AlLaSSe (space group Pm, no. 6) (-1.6% biaxial strain in the (001) plane) was studied in r²SCAN, where its computed band gap equals 0.42 eV.
Al3Cu (space group P-3m1, no. 164) was studied in r²SCAN, where its density of states within about 0.2 eV of the Fermi energy equals 0.294 states/eV per atom, its average Fermi velocity equals 11.15 10⁵ m/s, its intraband plasma frequency ωp (isotropic average) equals 9.192 eV, its Drude plasma frequency for light polarized in the basal plane equals 8.872 eV, its c-axis Drude plasma frequency equals 9.800 eV and its direction-averaged resistivity scaling figure of merit (ρ0λ) equals 7.569 10⁻¹⁶ Ω m².
CdHgZn2S4 (space group Cm) (at 6 GPa) was studied in GLLB-SC, where its computed band gap equals 2.24 eV.
Co8N (space group Fm-3m, no. 225) was studied in SevenNet-0 (machine-learned potential) (remark: without LO-TO splitting), where its highest phonon wavenumber at q = 0 (without LO–TO splitting) equals 465 cm⁻¹.